Relaxed structures from a DFT study of interstitial H near the interface of SiO2 on Si(001)

They can include metastable forms and reference structures, such as a clean host or a free molecule. Learned potentials proposed many of the starting structures, and made any amorphous part.

A periodic cell (H7O86Si166, charge +1), relaxed in r2SCAN:
259
Lattice="12.1738 0 0 0 12.1738 0 -0.3008 0.1299 29.8115" pbc="T T T"
O 0.976 8.323 0.005
O 5.977 6.065 0.103
Si 9.364 11.246 0.105
O 3.812 1.384 0.214
Si 2.469 8.95 0.405
Si 2.261 0.922 0.533
O 10.417 10.078 0.47
Si 4.489 5.548 0.637
Si 11.737 7.672 0.63
Si 7.118 10.563 0.62
Si 5.292 1.918 0.693
Si 11.909 3.905 0.725
Si 7.466 6.613 0.664
Si 9.561 3.276 0.886
O 9.887 0.29 1.022
Si 2.322 10.981 1.681
Si 3.523 7.337 1.823
Si 6.114 0.073 1.918
Si 1.114 2.43 1.944
Si 7.205 8.585 1.925
Si 10.908 9.427 1.915
Si 8.415 4.959 2.029
Si 12.106 5.861 1.982
Si 4.823 3.731 2.069
Si 9.662 1.389 2.216
Si 4.174 11.556 3.142
Si 5.328 8.005 3.236
Si 0.513 10.414 3.158
Si 2.918 3.135 3.309
Si 1.767 6.636 3.255
Si 9.04 9.088 3.323
Si 7.802 0.683 3.429
Si 11.581 1.779 3.445
Si 6.645 4.279 3.406
Si 10.248 5.549 3.381
Si 1.122 8.545 4.537
Si 3.541 1.215 4.558
Si 5.991 6.173 4.638
Si 4.75 9.799 4.624
Si 10.873 3.673 4.69
Si 2.361 4.911 4.719
Si 8.439 10.955 4.663
Si 12.121 12.104 4.717
Si 7.201 2.475 4.784
Si 9.649 7.338 4.753
Si 1.773 0.603 6.012
Si 5.327 1.83 6.015
Si 0.516 4.3 6.042
Si 4.198 5.523 6.033
Si 11.518 7.966 6.013
Si 2.925 9.151 5.966
Si 6.591 10.363 6.006
Si 10.256 11.552 6.04
Si 9.06 3.065 6.074
Si 7.798 6.731 6.053
Si 9.663 1.22 7.394
Si 1.133 2.448 7.365
Si 4.768 3.67 7.377
Si 8.423 4.896 7.406
Si 12.094 6.13 7.384
Si 3.56 7.348 7.371
Si 7.199 8.553 7.404
Si 10.871 9.751 7.411
Si 2.349 10.959 7.375
Si 5.979 12.189 7.371
Si 7.815 0.628 8.727
Si 11.486 1.849 8.742
Si 2.947 3.071 8.735
Si 6.595 4.263 8.749
Si 10.264 5.514 8.742
Si 1.744 6.72 8.742
Si 4.162 11.569 8.738
Si 5.379 7.933 8.759
Si 9.034 9.139 8.767
Si 0.518 10.389 8.751
Si -0.085 0.045 10.116
Si 3.549 1.237 10.086
Si 7.225 2.447 10.104
Si 10.885 3.688 10.103
Si 2.358 4.891 10.106
Si 5.975 6.083 10.118
Si 9.631 7.298 10.127
Si 1.11 8.543 10.083
Si 4.772 9.762 10.103
Si 8.425 10.988 10.099
Si 5.386 1.827 11.431
Si 2.93 9.143 11.428
Si 1.737 0.651 11.482
Si 9.049 3.091 11.463
Si 0.555 4.267 11.475
Si 4.162 5.484 11.511
Si 7.799 6.669 11.498
Si 11.468 7.918 11.459
Si 6.588 10.391 11.456
Si 10.245 11.621 11.455
Si 9.674 1.294 12.824
Si 4.797 3.616 12.827
Si -0.045 6.093 12.813
Si 3.514 7.348 12.819
Si 7.183 8.539 12.772
Si 10.822 9.759 12.765
Si 2.321 10.954 12.775
Si 5.981 12.215 12.829
Si 1.173 2.472 12.892
Si 8.431 4.864 12.91
Si 8.966 9.196 14.12
Si 0.482 10.317 14.098
Si 4.129 11.542 14.142
Si 7.818 0.745 14.153
Si 11.491 1.893 14.224
Si 10.333 5.499 14.198
Si 1.746 6.691 14.248
Si 5.334 7.99 14.16
Si 3.06 2.978 14.28
Si 6.55 4.199 14.288
Si 5.966 6.169 15.426
Si 9.663 7.388 15.427
Si 8.357 11.067 15.43
Si -0.111 12.142 15.439
Si 3.583 1.081 15.65
Si 10.931 3.713 15.645
Si 2.558 4.878 15.559
Si 1.025 8.526 15.553
Si 4.761 9.778 15.57
Si 7.148 2.375 15.758
Si 7.888 6.567 16.71
Si 10.26 11.426 16.734
Si 1.762 0.081 16.835
Si 2.811 9.325 16.833
Si 6.446 10.925 16.791
Si 8.892 3.538 16.906
Si 0.724 4.323 16.918
Si 11.213 8.441 16.898
Si 5.537 1.036 17.019
O 8.262 5.043 17.139
O 10.702 9.936 17.259
O 2.308 10.793 17.337
Si 4.152 5.367 17.411
H 5.331 4.461 17.585
O 0.468 5.772 17.614
H 10.009 0.131 17.906
O 7.829 7.6 17.958
O 1.055 3.306 18.148
O 1.252 0.729 18.237
O 3.065 8.381 18.159
O 6.953 10.172 18.172
O 9.225 3.09 18.443
H 3.195 4.69 18.353
O 11.348 7.815 18.393
Si 4.176 7.34 18.739
Si 11.738 6.319 18.842
O 10.401 5.43 18.928
Si 7.055 8.705 18.853
O 5.543 8.163 18.991
Si 1.587 2.074 19.054
Si 4.617 1.327 19.227
O 3.199 2.156 19.241
Si 9.677 4.15 19.599
O 4.354 11.998 19.819
O 5.628 2.136 20.198
O 0.414 6.31 20.191
O 3.735 6.83 20.237
O 7.86 8.834 20.238
O 8.41 4.686 20.415
O 0.795 2.011 20.459
O 10.764 3.435 20.516
H 2.152 11.007 20.608
O 6.072 5.753 20.803
O 10.609 0.892 21.141
O 8.017 1.487 21.066
O 8.749 11.164 21.127
Si 3.482 11.387 21.077
Si 11.548 2.219 21.205
H 2.424 7.945 21.156
Si 6.57 2.043 21.514
Si 7.282 4.952 21.521
Si 4.738 6.399 21.461
Si 8.145 9.73 21.562
Si 9.127 0.463 21.651
Si 0.53 6.941 21.677
O 4.219 10.096 21.717
O 1.683 8.064 21.76
O 6.747 3.538 22.104
O 11.301 7.632 22.058
O 3.374 0.371 22.205
O 5.143 7.723 22.276
O 6.742 9.882 22.337
O 4.026 5.274 22.365
O 5.887 1.092 22.644
O 9.207 9.055 22.55
Si 5.27 9.294 22.636
O 11.789 2.669 22.737
O 0.796 5.677 22.651
O 7.79 5.86 22.759
Si 4.36 1.153 23.216
O 3.925 2.703 23.17
O 9.971 4.579 23.21
Si 10.399 8.237 23.242
O 9.032 0.56 23.264
Si 3.889 4.242 23.608
Si 11.005 3.525 23.869
Si 8.956 5.659 23.868
O 9.74 7.043 24.126
Si 1.086 5.312 24.191
O 11.313 9.141 24.231
O 5.01 9.465 24.232
O 2.461 4.495 24.305
O 11.303 0.24 24.455
Si 9.856 0.943 24.594
O 4.262 0.465 24.685
O 5.054 4.519 24.704
O 10.107 2.529 24.765
O -0.09 4.341 24.753
O 1.159 6.676 25.037
O 1.711 12.002 24.956
O 4.81 7.066 25.145
O 8.37 5.112 25.261
Si 5.451 8.514 25.475
O 7.078 8.482 25.614
Si 0.232 12.164 25.598
Si 11.197 9.383 25.84
Si 3.099 12.282 25.759
O 9.066 0.445 25.889
Si 4.949 5.634 25.876
O 9.602 9.433 26.094
O -0.229 10.759 26.298
Si 1.13 7.383 26.488
O 2.277 8.525 26.512
O 0.321 1.326 26.554
O 11.877 8.143 26.649
Si 8.089 9.264 26.62
O 2.918 1.399 26.732
Si 7.746 5.076 26.744
O 3.325 11.009 26.725
O 3.674 5.267 26.778
O 6.281 5.757 26.771
O 7.462 10.747 26.813
O 4.836 8.977 26.905
O 7.452 3.554 27.182
Si 8.278 12.095 27.176
Si 3.337 9.486 27.262
Si 1.561 1.932 27.449
O 1.75 3.552 27.613
O 1.382 6.212 27.601
O 7.263 1.031 27.747
Si 2.473 5.01 27.815
O 8.741 5.871 27.753
O 8.189 8.475 28.027
Si 7.279 2.51 28.394
O 9.325 11.737 28.357
Si 8.747 7.146 28.785
O 1.269 1.213 28.877
O 3.026 9.397 28.852
H -0.161 4.275 29.129
O 5.889 2.607 29.238
H 6.027 10.476 29.191
O 8.557 2.783 29.343
O 3.154 5.148 29.283
O 10.276 7.408 29.323

A periodic cell (H7O86Si166, net moment 1 μB), relaxed in r2SCAN:
259
Lattice="12.1738 0 0 0 12.1738 0 -0.3008 0.1299 29.8115" pbc="T T T"
O 5.975 6.069 0.087
Si 9.363 11.245 0.109
O 3.81 1.387 0.196
Si 2.462 8.945 0.405
Si 2.261 0.92 0.537
O 10.422 10.085 0.472
Si 4.488 5.553 0.636
Si 11.733 7.674 0.629
Si 7.117 10.566 0.625
Si 5.287 1.916 0.694
Si 11.91 3.905 0.723
Si 7.461 6.617 0.667
Si 9.562 3.283 0.884
O 9.886 0.308 0.996
Si 2.324 10.979 1.676
Si 3.522 7.338 1.823
Si 6.114 0.078 1.92
Si 1.118 2.432 1.943
Si 7.205 8.588 1.925
Si 10.912 9.428 1.92
Si 8.416 4.964 2.026
Si 12.105 5.864 1.975
Si 4.824 3.734 2.063
Si 9.664 1.394 2.208
Si 4.174 11.557 3.142
Si 5.329 8.008 3.237
Si 0.516 10.415 3.159
Si 2.921 3.138 3.308
Si 1.766 6.638 3.254
Si 9.041 9.091 3.324
Si 7.808 0.687 3.426
Si 11.582 1.782 3.442
Si 6.645 4.284 3.403
Si 10.25 5.553 3.379
Si 1.126 8.546 4.538
Si 3.547 1.219 4.557
Si 5.995 6.178 4.639
Si 4.753 9.803 4.626
Si 10.879 3.677 4.689
Si 2.366 4.915 4.717
Si 8.442 10.96 4.664
Si -0.048 12.109 4.716
Si 7.207 2.481 4.782
Si 9.652 7.341 4.754
Si 1.781 0.609 6.012
Si 5.334 1.833 6.015
Si 0.523 4.303 6.043
Si 4.203 5.527 6.035
Si 11.522 7.969 6.014
Si 2.93 9.153 5.968
Si 6.595 10.368 6.007
Si 10.261 11.555 6.042
Si 9.066 3.071 6.074
Si 7.802 6.733 6.057
Si 9.668 1.227 7.392
Si 1.144 2.453 7.365
Si 4.777 3.675 7.375
Si 8.43 4.901 7.407
Si -0.073 6.134 7.385
Si 3.567 7.353 7.372
Si 7.204 8.559 7.401
Si 10.878 9.754 7.412
Si 2.357 10.965 7.374
Si 5.987 12.195 7.372
Si 7.822 0.638 8.73
Si 11.494 1.854 8.74
Si 2.958 3.076 8.737
Si 10.271 5.52 8.744
Si 1.752 6.724 8.743
Si 4.172 11.572 8.741
Si 6.6 4.269 8.753
Si 5.388 7.936 8.762
Si 9.04 9.145 8.765
Si 0.53 10.393 8.753
Si -0.075 0.05 10.116
Si 3.562 1.243 10.091
Si 7.232 2.457 10.115
Si 10.896 3.689 10.102
Si 2.37 4.898 10.109
Si 5.986 6.091 10.129
Si 9.635 7.304 10.129
Si 1.121 8.548 10.089
Si 4.784 9.765 10.113
Si 8.435 10.997 10.097
Si 5.391 1.84 11.446
Si 11.474 7.926 11.449
Si 2.948 9.136 11.438
Si 1.747 0.658 11.479
Si 9.063 3.1 11.463
Si 0.564 4.271 11.466
Si 4.171 5.488 11.515
Si 7.814 6.675 11.502
Si 6.611 10.397 11.457
Si 10.255 11.628 11.452
Si 9.681 1.298 12.822
Si 4.806 3.631 12.848
Si -0.045 6.099 12.797
Si 3.531 7.343 12.847
Si 7.192 8.548 12.777
Si 10.825 9.766 12.763
Si 2.333 10.957 12.77
Si 5.999 12.218 12.83
Si 1.182 2.479 12.893
Si 8.449 4.864 12.913
Si 8.987 9.196 14.124
Si 0.491 10.335 14.089
Si 4.139 11.544 14.143
Si 7.832 0.748 14.169
Si 11.496 1.901 14.223
Si 10.355 5.514 14.192
Si 1.733 6.68 14.235
Si 5.379 7.966 14.155
Si 3.051 2.993 14.29
Si 6.585 4.212 14.275
Si 9.719 7.404 15.448
Si 8.37 11.063 15.441
Si -0.104 12.154 15.438
Si 6.002 6.16 15.475
Si 1.018 8.522 15.53
Si 3.586 1.089 15.646
Si 10.922 3.717 15.641
Si 2.482 4.876 15.589
Si 4.815 9.771 15.559
Si 7.163 2.395 15.761
Si 7.948 6.588 16.669
Si 2.806 9.4 16.689
Si 10.272 11.439 16.736
Si 1.768 0.097 16.827
Si 6.45 10.947 16.797
Si 8.901 3.563 16.905
Si 0.678 4.309 16.934
Si 11.241 8.473 16.895
Si 5.542 1.056 17.003
Si 4.302 5.578 16.958
O 8.305 5.074 17.181
O 10.734 9.964 17.295
O 2.295 10.789 17.368
O 0.432 5.765 17.634
H 4.779 4.416 17.772
H 10.021 0.152 17.904
O 7.817 7.615 17.938
O 1.279 0.736 18.247
O 1.033 3.328 18.197
O 6.901 10.179 18.199
O 2.995 8.437 18.261
O 9.274 3.123 18.446
O 11.401 7.86 18.407
Si 4.198 7.217 18.669
Si 7.024 8.693 18.824
Si 11.749 6.358 18.861
O 5.498 8.13 18.948
H 2.418 8.723 18.991
Si 1.587 2.086 19.062
O 10.406 5.502 19.055
Si 4.618 1.365 19.198
O 3.198 2.194 19.255
Si 9.689 4.168 19.619
O 4.349 12.033 19.808
O 3.734 6.64 20.109
O 5.624 2.157 20.196
O 0.5 6.398 20.175
O 7.805 8.811 20.23
O 8.404 4.652 20.446
O 0.794 1.983 20.473
O 10.772 3.433 20.533
H 2.156 11.017 20.574
O 6.067 5.726 20.819
O 10.594 0.878 21.146
O 8 1.469 21.069
O 8.724 11.144 21.133
Si 3.482 11.421 21.052
Si 11.543 2.203 21.205
Si 4.692 6.353 21.407
Si 6.556 2.036 21.512
Si 7.273 4.93 21.539
Si 8.114 9.704 21.546
Si 9.111 0.446 21.65
Si 0.544 6.94 21.686
O 4.195 10.123 21.703
O 1.746 8.035 21.767
O 11.303 7.625 22.047
O 6.739 3.519 22.134
O 3.335 0.378 22.199
O 5.049 7.719 22.178
O 6.717 9.84 22.336
O 3.992 5.254 22.352
H 1.725 8.651 22.503
O 9.188 9.026 22.525
O 5.86 1.073 22.627
O 0.796 5.662 22.637
Si 5.232 9.269 22.594
O 11.785 2.647 22.743
O 7.778 5.847 22.777
Si 4.338 1.143 23.209
O 3.904 2.691 23.174
O 9.966 4.567 23.205
Si 10.382 8.222 23.226
O 9.02 0.542 23.265
Si 3.877 4.232 23.603
Si 10.997 3.509 23.865
Si 8.952 5.642 23.873
O 9.742 7.028 24.118
Si 1.077 5.301 24.184
O 11.312 9.133 24.203
O 4.957 9.421 24.19
O 2.452 4.489 24.309
O 11.296 0.232 24.448
Si 9.845 0.93 24.592
O 4.246 0.442 24.671
O -0.101 4.337 24.746
O 5.049 4.504 24.69
O 10.096 2.518 24.762
O 1.698 11.979 24.949
O 1.149 6.686 25
O 4.801 7.043 25.118
O 8.386 5.097 25.271
Si 5.429 8.497 25.446
O 7.056 8.491 25.576
Si 0.221 12.156 25.596
Si 11.178 9.372 25.82
Si 3.087 12.269 25.753
O 9.065 0.43 25.889
Si 4.95 5.618 25.865
O 9.582 9.42 26.049
O -0.245 10.744 26.282
O 0.317 1.315 26.548
Si 1.119 7.375 26.468
O 2.259 8.525 26.483
O 11.86 8.128 26.619
Si 8.072 9.256 26.596
O 2.909 1.389 26.715
O 6.286 5.757 26.748
O 3.317 10.996 26.715
Si 7.747 5.066 26.751
O 3.677 5.254 26.766
O 7.454 10.741 26.795
O 4.817 8.96 26.874
O 7.436 3.545 27.176
Si 8.273 12.084 27.178
Si 3.324 9.473 27.253
Si 1.559 1.923 27.451
O 1.753 3.543 27.6
O 1.378 6.197 27.563
O 7.265 1.026 27.742
Si 2.475 5.001 27.809
O 8.737 5.859 27.759
O 8.18 8.454 27.989
O 9.32 11.712 28.349
Si 7.276 2.505 28.398
Si 8.741 7.145 28.787
O 3.015 9.375 28.835
O 1.27 1.201 28.871
H -0.163 4.274 29.125
O 5.883 2.599 29.23
H 6.037 10.483 29.187
O 8.557 2.791 29.332
O 3.151 5.16 29.271
O 10.271 7.423 29.309
O 0.67 8.45 29.799

A periodic cell (H7O86Si166, net moment 1 μB), relaxed in r2SCAN:
259
Lattice="12.1738 0 0 0 12.1738 0 -0.3008 0.1299 29.8115" pbc="T T T"
O 0.969 8.336 0.009
O 5.972 6.076 0.107
Si 9.36 11.258 0.113
O 3.809 1.396 0.216
Si 2.462 8.962 0.414
Si 2.258 0.932 0.544
O 10.417 10.095 0.479
Si 4.484 5.559 0.646
Si 11.731 7.684 0.639
Si 7.115 10.574 0.63
Si 5.288 1.929 0.702
Si 11.907 3.917 0.735
Si 7.46 6.623 0.676
Si 9.559 3.29 0.897
O 9.88 0.31 1.019
Si 2.32 10.992 1.689
Si 3.519 7.349 1.83
Si 6.112 0.086 1.927
Si 7.203 8.596 1.934
Si 10.906 9.44 1.925
Si 1.113 2.442 1.953
Si 8.413 4.972 2.039
Si 12.103 5.875 1.988
Si 4.821 3.742 2.076
Si 9.66 1.401 2.223
Si 5.325 8.017 3.246
Si 0.511 10.425 3.168
Si 4.172 11.568 3.152
Si 2.917 3.147 3.32
Si 1.765 6.647 3.265
Si 9.038 9.1 3.333
Si 7.802 0.696 3.437
Si 6.642 4.291 3.415
Si 10.247 5.562 3.389
Si 11.58 1.79 3.453
Si 1.121 8.556 4.546
Si 3.542 1.227 4.567
Si 5.99 6.185 4.647
Si 4.749 9.81 4.634
Si 10.873 3.686 4.697
Si 2.362 4.923 4.728
Si 8.438 10.968 4.673
Si 12.121 12.116 4.727
Si 7.201 2.488 4.793
Si 9.649 7.35 4.763
Si 1.775 0.615 6.023
Si 5.327 1.841 6.025
Si 4.198 5.535 6.044
Si 11.518 7.977 6.023
Si 2.925 9.162 5.977
Si 6.591 10.374 6.016
Si 9.062 3.079 6.082
Si 0.517 4.312 6.051
Si 7.797 6.742 6.063
Si 10.256 11.563 6.051
Si 9.665 1.235 7.401
Si 1.136 2.46 7.374
Si 4.77 3.682 7.387
Si 8.424 4.909 7.417
Si 12.095 6.141 7.395
Si 3.56 7.359 7.383
Si 7.2 8.564 7.415
Si 10.872 9.761 7.422
Si 2.35 10.971 7.386
Si 5.98 12.201 7.383
Si 7.818 0.645 8.735
Si 2.949 3.083 8.745
Si 11.487 1.862 8.75
Si 6.594 4.276 8.761
Si 10.264 5.526 8.754
Si 1.746 6.73 8.753
Si 5.381 7.944 8.771
Si 9.037 9.148 8.779
Si 0.522 10.398 8.762
Si 4.165 11.579 8.751
Si -0.083 0.056 10.124
Si 3.553 1.25 10.098
Si 7.226 2.462 10.117
Si 10.887 3.697 10.114
Si 2.361 4.902 10.118
Si 5.976 6.096 10.134
Si 9.632 7.307 10.143
Si 1.113 8.553 10.097
Si 4.776 9.772 10.119
Si 8.429 11.005 10.102
Si 5.386 1.848 11.448
Si 2.937 9.144 11.443
Si 1.737 0.663 11.49
Si 9.051 3.107 11.474
Si 0.556 4.278 11.482
Si 4.161 5.496 11.524
Si 7.803 6.681 11.51
Si 11.474 7.925 11.469
Si 6.602 10.407 11.461
Si 10.249 11.628 11.463
Si 9.67 1.301 12.828
Si -0.039 6.1 12.828
Si 3.522 7.354 12.849
Si 7.183 8.558 12.78
Si 10.823 9.767 12.775
Si 2.325 10.963 12.778
Si 5.984 12.228 12.835
Si 1.175 2.483 12.902
Si 4.798 3.636 12.852
Si 8.423 4.87 12.927
Si 8.976 9.2 14.126
Si 0.491 10.323 14.098
Si 4.132 11.552 14.145
Si 7.817 0.755 14.166
Si 11.484 1.902 14.224
Si 10.333 5.514 14.194
Si 5.363 7.992 14.156
Si 3.049 2.997 14.292
Si 6.549 4.237 14.302
Si 1.748 6.689 14.264
Si 9.683 7.398 15.447
Si 8.36 11.072 15.438
Si -0.111 12.149 15.434
Si 5.948 6.191 15.475
Si 3.575 1.093 15.648
Si 10.901 3.717 15.64
Si 2.531 4.875 15.604
Si 1.04 8.536 15.56
Si 4.771 9.78 15.558
Si 7.133 2.394 15.759
Si 7.898 6.589 16.683
Si 10.268 11.43 16.733
Si 1.761 0.082 16.831
Si 2.828 9.332 16.821
Si 6.44 10.928 16.787
Si 8.87 3.555 16.901
Si 0.678 4.301 16.911
Si 11.236 8.452 16.891
Si 5.529 1.043 17.013
O 8.26 5.062 17.146
O 10.718 9.946 17.265
O 2.321 10.8 17.327
Si 4.029 5.319 17.459
H 5.208 4.407 17.575
O 0.433 5.75 17.62
H 10.022 0.139 17.904
O 7.849 7.621 17.947
O 0.989 3.272 18.143
O 1.246 0.704 18.247
O 3.07 8.401 18.16
O 6.92 10.174 18.18
O 9.218 3.106 18.441
O 11.366 7.829 18.394
H 3.116 4.701 18.485
Si 4.156 7.323 18.724
Si 11.725 6.328 18.843
Si 7.042 8.696 18.837
Si 1.56 2.062 19.047
O 10.373 5.464 18.965
O 5.543 8.12 18.973
Si 4.598 1.337 19.215
O 3.171 2.153 19.24
Si 9.659 4.163 19.599
O 4.346 12.01 19.826
O 5.601 2.149 20.2
O 0.409 6.312 20.192
O 3.72 6.857 20.247
O 7.829 8.836 20.238
O 8.388 4.676 20.428
O 0.774 2.001 20.461
O 10.745 3.443 20.518
H 2.145 11.003 20.607
O 6.053 5.758 20.813
O 10.585 0.899 21.145
O 7.992 1.494 21.072
O 8.726 11.17 21.125
Si 3.471 11.395 21.075
Si 11.528 2.224 21.199
H 2.413 7.946 21.15
Si 6.543 2.051 21.512
Si 7.26 4.953 21.526
Si 4.72 6.415 21.461
Si 8.127 9.732 21.554
Si 9.103 0.468 21.651
Si 0.524 6.941 21.674
O 4.214 10.111 21.726
O 1.68 8.061 21.768
O 6.72 3.542 22.115
O 11.296 7.634 22.064
O 3.348 0.376 22.209
O 5.133 7.731 22.288
O 4.007 5.291 22.372
O 6.737 9.885 22.354
O 9.201 9.062 22.537
O 5.864 1.096 22.642
Si 5.261 9.303 22.641
O 11.772 2.673 22.734
O 0.783 5.679 22.655
O 7.77 5.86 22.768
Si 4.337 1.16 23.213
O 3.906 2.712 23.172
O 9.96 4.591 23.213
Si 10.387 8.244 23.236
O 9.015 0.56 23.267
Si 3.875 4.253 23.608
Si 10.992 3.53 23.865
Si 8.941 5.667 23.869
O 9.721 7.055 24.124
Si 1.073 5.315 24.193
O 11.296 9.149 24.232
O 4.997 9.474 24.239
O 2.449 4.502 24.313
O 11.289 0.251 24.461
Si 9.839 0.95 24.593
O 4.244 0.474 24.685
O 5.041 4.526 24.706
O 10.088 2.537 24.761
O -0.102 4.341 24.754
O 1.143 6.678 25.042
O 1.694 12.011 24.96
O 4.798 7.073 25.152
O 8.364 5.122 25.268
Si 5.438 8.522 25.48
O 7.065 8.491 25.623
Si 0.217 12.173 25.604
Si 3.085 0.116 25.76
Si 11.183 9.389 25.84
O 9.055 0.453 25.893
Si 4.938 5.64 25.879
O 9.589 9.44 26.1
O -0.243 10.765 26.3
Si 1.118 7.387 26.491
O 2.265 8.53 26.516
O 0.309 1.332 26.564
O 11.866 8.15 26.649
Si 8.077 9.273 26.628
O 2.906 1.404 26.736
Si 7.739 5.087 26.75
O 3.311 11.014 26.723
O 3.665 5.273 26.783
O 6.271 5.762 26.773
O 7.452 10.758 26.819
O 4.823 8.985 26.91
O 7.449 3.564 27.19
Si 8.271 12.104 27.183
Si 3.324 9.494 27.266
Si 1.552 1.938 27.459
O 1.743 3.559 27.62
O 1.373 6.219 27.606
O 7.26 1.043 27.755
Si 2.465 5.017 27.823
O 8.731 5.886 27.758
O 8.178 8.486 28.035
Si 7.277 2.522 28.405
O 9.319 11.742 28.361
Si 8.739 7.158 28.796
O 1.264 1.218 28.886
O 3.013 9.408 28.855
H -0.167 4.286 29.138
O 5.885 2.618 29.245
H 6.027 10.488 29.199
O 3.149 5.159 29.288
O 10.269 7.423 29.328
O 8.555 2.798 29.35
